First-principles data

the reaction SiC* → C* + Si* on Al-terminated Al3Ta(110) was studied in rev-vdW-DF2, where its C-Si distance in the transition state (breaking bond) equals 2.94 Å, its magnitude of the transition state's imaginary frequency (rigid slab) equals 101 cm-1 and its zero-point correction to the forward barrier equals -0.01 eV. Within rev-vdW-DF2, the reaction cyclo[C(CH2CH3)(Si)CHCHCHCH]* → (EtCp)* + Si* on Ru/Si-terminated CsCl-type RuSi(110) is found to have a C-Si distance in the transition state (breaking bond) of 2.51 Å, a magnitude of the transition state's imaginary frequency (rigid slab) of 140 cm-1, a net Bader charge on the adsorbate in the transition state of 0.21 e and a zero-point correction to the forward barrier of -0.04 eV. Within rev-vdW-DF2, the fragmentation of adsorbed SiH₂CH₃ into CH₃ and SiH₂ adspecies on Si-terminated Mo₅Si₃(110) is found to have a C-Si distance in the transition state (breaking bond) of 2.33 Å, a magnitude of the transition state's imaginary frequency (rigid slab) of 246 cm-1, a net Bader charge on the adsorbate in the transition state of -0.52 e and a zero-point correction to the forward barrier of -0.05 eV. SiH(CH₃)₂(a) → SiHCH₃(a) + CH₃(a) on the tungsten (110) surface was studied in rev-vdW-DF2, where its C-Si distance in the transition state (breaking bond) equals 2.37 Å, its magnitude of the transition state's imaginary frequency (rigid slab) equals 279 cm-1, its net Bader charge on the adsorbate in the transition state equals -0.50 e and its zero-point correction to the forward barrier equals -0.04 eV. SiICH₂CHCH₂(ads) → CH₂CHCH₂(ads) + SiI(ads) on PtSi(011) with Si termination, axes b < a < c was studied in rev-vdW-DF2, where its C-Si distance in the transition state (breaking bond) equals 2.45 Å, its magnitude of the transition state's imaginary frequency (rigid slab) equals 100 cm-1, its net Bader charge on the adsorbate in the transition state equals -0.17 e and its zero-point correction to the forward barrier equals -0.04 eV. the reaction SiCH3* → CH3* + Si* on Si-terminated C54-TiSi2(111) was studied in rev-vdW-DF2 (remark: the surface itself rearranges), where its C-Si distance in the transition state (breaking bond) equals 2.26 Å, its magnitude of the transition state's imaginary frequency (rigid slab) equals 277 cm-1, its net Bader charge on the adsorbate in the transition state equals -0.45 e and its zero-point correction to the forward barrier equals -0.04 eV. the reaction SiF2CH3* → CH3* + SiF2* on Ni/Si-terminated NiSi(111) was studied in rev-vdW-DF2 (remark: a stray imaginary mode, so a lower structure may lie near), where its C-Si distance in the transition state (breaking bond) equals 2.07 Å, its magnitude of the transition state's imaginary frequency (rigid slab) equals 143 cm-1, its net Bader charge on the adsorbate in the transition state equals -0.13 e and its zero-point correction to the forward barrier equals -0.05 eV. Within rev-vdW-DF2, SiClCH₃(a) → CH₃(a) + SiCl(a) at the Si-terminated MoSi₂(112) surface, tetragonal polymorph is found to have a C-Si distance in the transition state (breaking bond) of 2.14 Å, a magnitude of the transition state's imaginary frequency (rigid slab) of 164 cm-1, a net Bader charge on the adsorbate in the transition state of -0.32 e and a zero-point correction to the forward barrier of -0.05 eV. the fragmentation of adsorbed SiH₃CH₃ into CH₃ and SiH₃ adspecies on Si-terminated NbSi₂(101̄2) was studied in rev-vdW-DF2, where its C-Si distance in the transition state (breaking bond) equals 2.25 Å, its magnitude of the transition state's imaginary frequency (rigid slab) equals 348 cm-1, its net Bader charge on the adsorbate in the transition state equals -0.64 e and its zero-point correction to the forward barrier equals -0.05 eV. Within rev-vdW-DF2, SiClCH₂CHCH₂(a) → CH₂CHCH₂(a) + SiCl(a), CoSi(100), Co/Si termination is found to have a C-Si distance in the transition state (breaking bond) of 2.44 Å, a magnitude of the transition state's imaginary frequency (rigid slab) of 224 cm-1, a net Bader charge on the adsorbate in the transition state of -0.40 e and a zero-point correction to the forward barrier of -0.05 eV. the reaction cyclo[C(CH2CH3)(Si)CHCHCHCH]* → (EtCp)* + Si* on Ni-terminated δ-Ni2Si(100) (axes b < a < c) was studied in rev-vdW-DF2, where its C-Si distance in the transition state (breaking bond) equals 2.94 Å, its magnitude of the transition state's imaginary frequency (rigid slab) equals 92 cm-1, its net Bader charge on the adsorbate in the transition state equals -0.01 e and its zero-point correction to the forward barrier equals -0.04 eV. scission of SiCH₃* into CH₃* and Si* on an Si-terminated Mo₃Si(110) surface was studied in rev-vdW-DF2, where its C-Si distance in the transition state (breaking bond) equals 2.21 Å, its magnitude of the transition state's imaginary frequency (rigid slab) equals 265 cm-1, its net Bader charge on the adsorbate in the transition state equals -0.28 e and its zero-point correction to the forward barrier equals -0.05 eV. Within rev-vdW-DF2, the reaction SiCH3* + H* → CH4* + Si* on Si-terminated MnP-type RhSi(011) (axes b < a < c) is found to have a C-Si distance in the transition state (breaking bond) of 2.17 Å, a C-H distance in the transition state (forming bond) of 1.45 Å, a magnitude of the transition state's imaginary frequency (rigid slab) of 1116 cm-1, a net Bader charge on the adsorbate in the transition state of 0.37 e and a zero-point correction to the forward barrier of -0.06 eV. Within rev-vdW-DF2, the fragmentation of adsorbed SiCl₂CH₃ into CH₃ and SiCl₂ adspecies on Si-terminated TaSi₂(101̄2) is found to have a C-Si distance in the transition state (breaking bond) of 2.18 Å, a magnitude of the transition state's imaginary frequency (rigid slab) of 184 cm-1, a net Bader charge on the adsorbate in the transition state of -0.50 e and a zero-point correction to the forward barrier of -0.03 eV. the reaction SiClCH2CHCH2* → CH2CHCH2* + SiCl* on Si-terminated CoSi2(111) was studied in rev-vdW-DF2, where its C-Si distance in the transition state (breaking bond) equals 2.80 Å, its magnitude of the transition state's imaginary frequency (rigid slab) equals 173 cm-1, its net Bader charge on the adsorbate in the transition state equals -0.41 e and its zero-point correction to the forward barrier equals -0.01 eV. the reaction SiC* → C* + Si* on Rh(111) was studied in rev-vdW-DF2, where its C-Si distance in the transition state (breaking bond) equals 2.26 Å, its magnitude of the transition state's imaginary frequency (rigid slab) equals 146 cm-1, its net Bader charge on the adsorbate in the transition state equals 0.27 e and its zero-point correction to the forward barrier equals -0.01 eV.